Calculated properties

## ordered W0.5Mo0.5Si2, (010)-oriented slab, ~8 Å slab cut parallel to {001} of the tetragonal parent structure, with Al occupying the outermost Si sites
RPBE results
remark: doubtful
electronic DOS in a window of about ±0.2 eV centered on the Fermi energy: 0.718 states/eV per atom

## ordered CdS0.5Se0.5 [R-3m]
GGA-PBE results
remark: doubtful
electronic DOS in a window of about ±0.2 eV centered on the Fermi energy: 0.110 states/eV per atom

## NbZrBSi [R3m]
RPBE results
electronic DOS in a window of about ±0.2 eV centered on the Fermi energy: 0.372 states/eV per atom
mean Fermi velocity ⟨v_F⟩: 3.885 10⁵ m/s

## hcp Hf [P63/mmc]
DFT-LDA results
electronic DOS in a window of about ±0.2 eV centered on the Fermi energy: 0.862 states/eV per atom